DFT results

At the r2SCAN meta-GGA level, the (321) surface of Ta5GaSn2 in I4/mcm shows a work function of 4.45 eV.
According to r2SCAN+rVV10, a Ca2Pt2Sn(110) slab in C2/c, monoclinic has a work function of 2.53 eV.
At the DFT (PBEsol) level, a Ti3AsN(131) slab in Cmcm, orthorhombic shows a work function of 3.83 eV.
At the r2SCAN+rVV10 level, a Sc3RuC4(100) slab in Immm, orthorhombic shows a work function of 3.66 eV.
According to r2SCAN meta-GGA, a hexagonal Mn5Si3(11-22) slab in P63/mcm, hexagonal has a work function of 4.27 eV.
At the r2SCAN+rVV10 level, the (111) surface of Sc2RhGa in Fm-3m shows a work function of 3.77 eV.
At the r2SCAN+rVV10 level, the (110) surface of RhAu4 in I4/m shows a work function of 5.23 eV.
According to r2SCAN meta-GGA, a CoAl4(010) slab in Imma, orthorhombic (spin polarization neglected) has a work function of 4.39 eV.
At the r2SCAN meta-GGA level, a BaMg5Ga2(103) slab in Immm, orthorhombic shows a work function of 3.64 eV.
According to r2SCAN meta-GGA, an YRh2Sn(100) slab in I4/mmm, tetragonal has a work function of 3.63 eV.
At the r2SCAN meta-GGA level, a HfZrCuSi4(021) slab in Cmcm, orthorhombic shows a work function of 4.61 eV.
According to r2SCAN+rVV10, an Ag2CuGeSe4(110) slab in I-42m, tetragonal has a work function of 5.92 eV.